DFT results

With hybrid DFT (HSE06), we obtain for interstitial C (C_{i}) in 4H-carborundum (4H polytype, charge state 0, S = 1, approximately Cs symmetry) a total net spin on carbon atoms of 1.62 electrons and a total net spin on silicon atoms of 0.38 electrons.